| Compound | Case | Functional | Remark | Core-level Si 2p binding-energy shift (relative to the same atom without the defect) [eV] | Initial-state part of the Si 2p shift (relative to the same atom without the defect) [eV] | Final-state (screening) part of the Si 2p shift (relative to the same atom without the defect) [eV] |
|---|---|---|---|---|---|---|
| Si(110)–SiO2 interface | Si atom (bonded to 1 H at 1.52 Å, 1 O at 1.72 Å and 3 Si at 2.36 to 2.43 Å; bonded to the added H; 0.5 Å into the Si from the interface) at interstitial H (charge -1; 0.1 Å into the Si from the interface) in a stack | PBEsol ΔSCF on HSE06 geometries | atoms' shifts narrowly missed their lab check; one small model of the interface; the frozen core made Si's shifts 12% too large in test molecules | -0.84 | -0.86 | 0.02 |